## clean Cu(110), surface Cu atom (bonded to 11 Cu, and to Si of the adsorbate; 1.1 Å below the adsorbate-free surface's top heavy atom) beside the adsorbed product of the step SiH4 → SiH3* + H*, coverage 0.93 per nm²
PBEsol ΔSCF on r2SCAN+rVV10 geometries results
remark: its lab check passed, but had no case like this; the product may have lower forms
E_B(Cu 2p3/2) (E_F = 0, calibrated to one experimental line): 933.05 eV
Cu 2p3/2 core-level shift with respect to the substrate line: 0.24 eV